| Compound | Symmetry | Case | Method | Total spin magnetic moment of the cell [μ_B] | max. atomic spin moment ms [μ_B] |
|---|---|---|---|---|---|
| ordered MgGe0.5Si0.5N2 | P2_1, monoclinic | Ga_Si center, 1/4 substitution | r2SCAN+rVV10 | 0.995 | 0.175 |